YAu$_{4}$Zn$_{6}$ (P$\bar{6}$m2) / r2SCAN / formation energy -0.38 eV per atom